Simulation summary

Calculations on BaSiP₂O₈ (C2/m) with BEEF-vdW (remark: without LO-TO splitting) yield a highest zone-center phonon frequency of 1160 cm-1.
With PET-OMat-S (machine-learned potential), we obtain for TaNiB₄ (Cmmm) a volume of 8 Å³/atom.
Calculations on Mg₂MnI₆ (C2/m) with r2SCAN+rVV10 (remark: doubtful) yield a hole mass (harmonic mean over directions) of 0.877 m_e.
Calculations on Rb₂AgInCl₆ (Fm-3m) (constrained to the Rb₂AgGaCl₆ lattice) with PBEsol yield a lowest optical phonon at the zone centre (negative if imaginary) of -58.07 cm⁻¹ and a birefringence (extraordinary less ordinary index) of 0.000.